{"compound": "Si substituting for Co at the coincidence interface of B20 CoSi(001) with N-terminated TiN(111)", "system": "one antisite atom per 1.15 nm², matched at 6:15 surface cells, rotated by 0°, TiN strained by 1.5% and -2.4%", "method": "RPBE", "remark": "not checked against measurements; an idealized interface, with no sites tried inside the TiN; the host has moments that may be an artifact; the interface was relaxed in a higher electronic state", "segregation energy from a substitutional site in bulk CoSi (negative if bound) (most stable site) [eV]": -2.57}
{"compound": "P substituting for Si at the coincidence interface of B20 CoSi(001) with Ta-terminated WC-type TaN(0001)", "system": "substituting for Si 1.2 Å from the interface plane, one solute atom per 1.54 nm², matched at 8:21 surface cells, rotated by 0°, TaN strained by -0.5% and -1.5%", "method": "DFT (r2SCAN)", "remark": "not checked against measurements; an idealized interface, with no sites tried inside the TaN; r2SCAN probably overstates its magnetism; the host has moments that may be an artifact; the interface was relaxed in a higher electronic state", "segregation energy from a substitutional site in bulk CoSi (negative if bound) [eV]": -0.56}